Crystal; Space group; System; Functional; Remark; Result
w-AlN:Gd with Gd at 16.7% of cation sites; -; (0001) film, -3% biaxial strain, one Al₄₀Gd₈N₄₈ SQS, single-domain; r²SCAN; not checked against measurements; "stress-form piezoelectric constant (e33) 0.95 C m⁻²; stress-form piezoelectric constant (e31) -0.75 C m⁻²; stress-form piezoelectric constant (e15) -0.64 C m⁻²; piezoelectric stress constant e31,f of a clamped thin film -1.08 C m⁻²"
Ta; Im-3m; interstitial P; r2SCAN + defect scattering theory; -; residual resistivity per atomic percent in the dilute limit 8.80 μΩ cm per at.%